Simulation summary

According to ωB97M-V//r²SCAN+rVV10, Pt(MeCp)Me3 adsorbed on Si(100)-(2×1), with one OH and one H on each dimer, and every OH on the same side of the row (molecular adsorbate, areal density 0.85 nm⁻²) (remark: not checked against measurements) has an adsorption energy (negative if bound) of -0.72 eV.
According to B3LYP-D4/C-PCM with no outer waters, [Fe(CN)₅(H₂O)]²⁻(aq) (octahedral, doublet, ligand bound by 5 C; ligand, in any protonation state: cyanide) has a O-H bond length of the most positive H of 0.972 Å, a zero-point energy of 173.8 kJ/mol and a coordination number of Fe of 6.
At the HSE06 level, Zn on C's site in 3C-SiC in F-43m shows a transition level above valence band (+4/+2) of 0.56 eV, a transition level below conduction band (+4/+2) of 1.67 eV, a transition level above valence band (+2/+1) of 0.94 eV, a transition level below conduction band (+2/+1) of 1.29 eV, a transition level above valence band (+1/0) of 1.80 eV and a transition level below conduction band (+1/0) of 0.42 eV.
According to r²SCAN+rVV10//rev-vdW-DF2, the process Ti(NH₃)F₄(a) → Ti(NH₂)(HF)F₃(a) at the N/Ti-terminated TiN(100) surface (remark: the same calculation in rev-vdW-DF2 missed its lab check) has an activation barrier from the adsorbed reactant of 1.56 eV.
According to r²SCAN+rVV10, germanium (100) surface, initially bare with p(2×2) buckled dimers, with 3.1 × 10¹⁴ O atoms/cm² adsorbed (in-plane supercell area: 1.28 nm2) (remark: a rebuilt layer, which a real surface needn't reach; this method missed its lab check on level shifts) has a shift of the vacuum level from the unmodified surface (against the potential deep in the slab) of 0.09 eV.
According to DD-PBE0, oxygen interstitial (O_i) in a-In-Ga-Zn-O with In:Ga:Zn = 2:3:1 (where, in charge state 0, a peroxide bond joins an O with 2.16 and 2.26 Å bonds to In and an O with 2.16 and 2.24 Å bonds to In, EF at the conduction band bottom, referenced to half the energy of O₂) (remark: a learned potential made the glass; not checked against measurements, and a related check on crystals missed; one site in one model) has a formation energy (charge 0) of 1.08 eV and a formation energy (charge -2) of -2.55 eV.
According to r²SCAN+rVV10//rev-vdW-DF2, AlH(CH₃)₂Cl* dissociation to Al(CH₃)₂Cl* + H* on the NiAl(110) surface exposing both Al and Ni (remark: this method puts whole depositions too far uphill) has a reaction energy (each species adsorbed separately) of -0.89 eV.
According to r²SCAN on HSE06 geometries, the point defect Hᵢ in theta-Al₂O₃ (charge 0, spin 1/2, about Cs symmetry, nucleus: Al with 4 O at 1.76 to 1.82 Å and 1 H at 1.98 Å, 1.98 Å from the atom with the most spin, mean of 2 alike) (remark: this charge is never the stable one; the isotropic part lacks core polarization) has an isotropic ²⁷Al hyperfine coupling a of 1.28 MHz and an axial ²⁷Al hyperfine coupling b (A∥ = a + 2b) of 6.55 MHz.
At the ωB97M-V with measured sublimation enthalpies level, the rhodium film growth reaction RhF₆(g) + 3 CH₃CH(CH₃)OH(g) → Rh(s) + 3 CH₃C(CH₃)O(g) + 6 HF(g) (remark: this method missed its lab check) shows a reaction enthalpy at 298 K of -8.70 eV.
At the DD-PBE0 on HSE06 geometries level, a nearest-neighbor Hf_In–Oᵢ pair in ZnGaInO₄ in P2/m (Ga and Zn ordered in rows, charge +2, spin 1/2, on the In site with 6 O at a mean 2.19 Å, about Cs symmetry, nucleus: In with 6 O at 2.16 to 2.24 Å, 4.76 Å from the atom with the most spin) (remark: the isotropic part lacks core polarization) shows an isotropic ¹¹⁵In hyperfine coupling a of -7.18 MHz and an axial ¹¹⁵In hyperfine coupling b (A∥ = a + 2b) of 0.17 MHz.
According to HSE06 on r²SCAN geometries, an O atom (bonded to 1 In and 3 Zn; 2.83 Å from the defect) at an O vacancy (charge +2; the missing O was bonded to 2 In and 2 Zn; nearest metals In at 2.2 Å, Zn at 2.3 Å, Zn at 2.4 Å, In at 2.6 Å and Zn at 3.4 Å) in amorphous indium-zinc oxide (1:2 In:Zn) (remark: such values missed their lab check; a learned potential made the glass; includes a lasting rearrangement of the glass) has a quadrupole coupling C_Q of ¹⁷O of 2.09 MHz.
At the r²SCAN+rVV10 level, the reaction [C6H5N]H* + MoO2Cl2 → [C6H5N]MoO2Cl* + HCl at a full inhibitor layer of aniline (bound by aniline → C6H6N* + ½ H2; 2.6 per nm²) on bare (110) face of molybdenum (1.54 nm² periodic slab model) shows a reacting H-Cl distance at the transition state of 1.43 Å, a reacting Mo-N distance at the transition state of 1.98 Å, a reacting N-H distance at the transition state of 1.59 Å and a reacting Mo-Cl distance at the transition state of 3.19 Å.